Computed values

With optB88-vdW, we obtain for K2LiAs [R3m] (remark: doubtful: it relaxed to a cell whose proportions differ from the given one's by over 8%) a compression modulus of 15 GPa.

Calculations on Fe4Ag5 [I4/mmm] with PBEsol yield an enthalpy of formation of 0.3 eV atom⁻¹.

With HSE06, we obtain for Mg2Cd3Se5 [R3m] a calculated E_g^dir of 2.067 eV.

When CuAlS2 (chalcopyrite, I-42d) is measured, the band gap is 3.49 eV (300 K, direct, electroreflectance). With PBE0, we obtain for CuAlS2 [C2] a calculated E_g^dir of 4.131 eV.

Calculations on Ba2SrAs2 [P-3m1] with PET-OMat-S+D3(BJ) (machine-learned potential) yield a Voigt–Reuss–Hill shear modulus of 12.46 GPa, a VRH Young's modulus of 33.11 GPa, a C11 of 51.70 GPa, a C12 of 29.58 GPa, a C13 of 21.63 GPa and a C33 of 43.40 GPa.

With HSE06, we obtain for YNiSi [P63/mmc] a density of states within about 0.2 eV of the Fermi energy of 0.569 states/eV per atom.

With PET-OMat-S (machine-learned potential), we obtain for La2SnSe [R-3m] a V/N of 32 Å³ per atom.

With EAM (force field), we obtain for CoNi [Pm-3m] a V/N of 11 Å³ per atom.